Simulation summary

cubic TiRh₇ [Fm3̄m], +3% (001) biaxial strain, out-of-plane dimension fixed
functional: HSE06
electronic density of states near the Fermi level (within about 0.2 eV): 0.872 states/eV per atom
energy difference ΔE with respect to the unstrained lattice: 44.04 meV per atom
half-trace of the in-plane stress tensor (compression negative): 15.91 GPa

cubic ZrPdAuSn [F4̄3m]
functional: HSE06
frequency of the lowest Γ-point optical mode (negative values denote imaginary frequencies): 83.42 cm-1

cubic Tl₂CdZnF₆ [Fm3̄m]
functional: r²SCAN
formation energy from the elements: -2.31 eV atom⁻¹

triclinic LuMoO₄Br [P1̄]
functional: PET-MAD-S 1.6 (machine-learned potential)
remark: without LO-TO splitting
highest Γ-point phonon frequency: 918 cm-1

orthorhombic Zn₃Cd₂In₂S₈ [F222]
functional: r²SCAN
formation energy from the elements: -0.85 eV atom⁻¹

AlNbO4 [Pnc2]
functional: Hartree-Fock
frequency of the lowest Γ-point optical mode (negative values denote imaginary frequencies): 153.6 cm-1

triclinic Pt₅Si [P1̄]
functional: HSE12s
atomic volume: 14.9 Å³/atom

cubic Mg₄LaY [F4̄3m], under biaxial strain of -3% in the (110) plane
functional: LDA
electronic density of states near the Fermi level (within about 0.2 eV): 1.064 states/eV per atom